mBEEF run on CoNiAg₁₄ in Cmmm finished: density of states N(E) averaged over approximately EF ± 0.4 eV = 0.348 states/eV per atom, degree of spin polarisation around EF = -1.57 %, maximum atom-resolved spin moment = 1.987 μB
HSEsol run on Ti6VSb2 in P-62m finished: density of states N(E) averaged over approximately EF ± 0.4 eV = 0.699 states/eV per atom
r2SCAN+SOC run on ordered YCuGe₀.₅Sn₀.₅ in P3m1, neutral Cu monovacancy (7-fold site), simulation box of 24 atoms finished: density of states N(E) averaged over approximately EF ± 0.4 eV = 0.233 states/eV per atom
DFT-PBEsol run on TiCu₅Ag₃ in Imm2 finished: density of states N(E) averaged over approximately EF ± 0.4 eV = 0.671 states/eV per atom
MVS run on Ba2PtPdGa6 in R-3m, neutral Pd vacancy, 40-atom cell finished: density of states N(E) averaged over approximately EF ± 0.4 eV = 0.277 states/eV per atom
DFT-PBEsol run on VCr₃Pt₁₂ in Im3̄m finished: density of states N(E) averaged over approximately EF ± 0.4 eV = 1.008 states/eV per atom, degree of spin polarisation around EF = 54.28 %, maximum atom-resolved spin moment = 2.787 μB, MCA energy (positive for easy-axis anisotropy) = 0.000 meV/atom, MAE per unit volume (positive for easy-axis anisotropy) = 0.000 MJ/m³, μ_orb of the most magnetic element = 0.126 μB
DFT (LDA) run on PdAu₉Ag₂ in P4/mmm, neutral Pd on the Ag site, simulation box of 24 atoms finished: density of states N(E) averaged over approximately EF ± 0.4 eV = 0.310 states/eV per atom
r2SCAN+D3(BJ) run on Ti₂Pd₅ in P1̄, neutral Pd monovacancy (next to 9 Pd and 3 Ti), simulation box of 28 atoms finished: density of states N(E) averaged over approximately EF ± 0.4 eV = 0.690 states/eV per atom
DFT (r2SCAN) run on Zr₄VCN₄ in P1, neutral N monovacancy (site 4 of 4), simulation box of 30 atoms finished: density of states N(E) averaged over approximately EF ± 0.4 eV = 0.408 states/eV per atom
DFT (r2SCAN) run on Mg3Y3Pt2Al in P31m, neutral Mg-on-Al antisite, 54-atom cell finished: density of states N(E) averaged over approximately EF ± 0.4 eV = 0.656 states/eV per atom
HISS run on Cu₁₄AlSn in Amm2 finished: density of states N(E) averaged over approximately EF ± 0.4 eV = 0.217 states/eV per atom
DFT (r2SCAN) run on ordered YbNi₂As₀.₅P₁.₅ in Amm2 (remark: doubtful: the average over energy may be far from the value at the Fermi level itself, and can even change the other way) finished: density of states N(E) averaged over approximately EF ± 0.4 eV = 1.877 states/eV per atom
r2SCAN+rVV10 run on Y₂ScInN in P4/mmm finished: density of states N(E) averaged over approximately EF ± 0.4 eV = 0.476 states/eV per atom
DFT (r2SCAN) run on NbW₃S₂Se₆ in Imm2 finished: density of states N(E) averaged over approximately EF ± 0.4 eV = 0.323 states/eV per atom
DFT (r2SCAN) run on TiPt₄Se₁₀ in P3̄m1, neutral native Pt interstitial, simulation box of 45 atoms finished: density of states N(E) averaged over approximately EF ± 0.4 eV = 0.217 states/eV per atom
WC run on MoMn₂Si in C2/m finished: density of states N(E) averaged over approximately EF ± 0.4 eV = 0.611 states/eV per atom
DFT-PBEsol run on MgAu6Ge in P4/mmm, As substituting for Ge, 1 in 4 finished: density of states N(E) averaged over approximately EF ± 0.4 eV = 0.338 states/eV per atom
hybrid DFT (HSE06) run on BaAuZn₂Ga in I4mm, neutral Au monovacancy, simulation box of 25 atoms finished: density of states N(E) averaged over approximately EF ± 0.4 eV = 0.401 states/eV per atom
DFT (r2SCAN) run on Hf12Ir3Pt in Fm-3 finished: density of states N(E) averaged over approximately EF ± 0.4 eV = 1.029 states/eV per atom, mixing energy relative to Hf₃Pt and Hf₃Ir in the Pm3̄n structure = 0.442 meV/atom
hybrid DFT (HSE06) run on MoIr₇ in Fm3̄m finished: density of states N(E) averaged over approximately EF ± 0.4 eV = 0.566 states/eV per atom
HISS run on LaPt4Zn in F-43m, neutral La vacancy, 24-atom cell finished: density of states N(E) averaged over approximately EF ± 0.4 eV = 0.495 states/eV per atom
MS-PBEl run on PdAu₆Sn in P6̄m2, neutral Pd on the Au site (site 2 of 2), simulation box of 24 atoms finished: density of states N(E) averaged over approximately EF ± 0.4 eV = 0.363 states/eV per atom
hybrid DFT (HSE06) run on Mg₃La₄Y in P4/mmm finished: density of states N(E) averaged over approximately EF ± 0.4 eV = 0.972 states/eV per atom
DFT-PBEsol run on PdPt₃Ge₂ in Pmc2₁ finished: density of states N(E) averaged over approximately EF ± 0.4 eV = 0.199 states/eV per atom, isotropic shear modulus μ (Hill approximation) = 33.33 GPa, polycrystalline Young's modulus (Hill) = 94.66 GPa, νH = 0.420, aggregate compressional wave velocity VP = 3.990 km s⁻¹, isotropic aggregate VS = 1.482 km s⁻¹
DFT-PBEsol run on Pd₃Ni₃Ag₂Sn₄ in P2/m finished: density of states N(E) averaged over approximately EF ± 0.4 eV = 0.382 states/eV per atom
HSE03 run on Ti₃Pd₄Al in Pmma finished: density of states N(E) averaged over approximately EF ± 0.4 eV = 0.562 states/eV per atom, degree of spin polarisation around EF = 27.80 %, maximum atom-resolved spin moment = 1.002 μB
DFT-PBEsol run on Rh₂CuSi in P4/mmm, substitutional Ga impurity at the Si site, 1/8 substitution finished: density of states N(E) averaged over approximately EF ± 0.4 eV = 0.549 states/eV per atom
OFR2 run on Mg4RhAg3 in P4/mmm finished: density of states N(E) averaged over approximately EF ± 0.4 eV = 0.305 states/eV per atom
DFT-PBEsol run on niobium(II) oxide in Pm3̄m finished: density of states N(E) averaged over approximately EF ± 0.4 eV = 0.394 states/eV per atom
r2SCAN+SOC run on Zr₃S₃Se₂Te in P3m1, substitutional P impurity at the Se site (site 2 of 2), doped with 25% phosphorus finished: density of states N(E) averaged over approximately EF ± 0.4 eV = 0.208 states/eV per atom
DFT-PBEsol run on La₃RhAg₂In₃ in P31m, neutral Ag monovacancy, simulation box of 27 atoms finished: density of states N(E) averaged over approximately EF ± 0.4 eV = 0.892 states/eV per atom
DFT-PBEsol run on V₃B₂ in P4/mbm, substitutional F impurity at the B site, 1/12 substitution finished: density of states N(E) averaged over approximately EF ± 0.4 eV = 0.412 states/eV per atom